Simulation summary

formula & symmetry & system & functional & density of states within about 0.2 eV of the Fermi level [states/eV per atom] & mean Fermi velocity [10⁵ m/s] & energy relative to the unstrained cell [meV/atom] & mean in-plane stress, positive in tension [GPa] \\
\hline
AlNi & R-3m & +4.5% (0001) biaxial strain & DFT-PBEsol & 0.386 & 6.658 & 38.47 & 10.44 \\